| compound | symmetry | theory | atomic volume [Å^3/atom] |
|---|---|---|---|
| In1 Li2 Rh1 | F4̄3m, cubic | PET-OMAD-S (machine-learned potential) | 15.1 |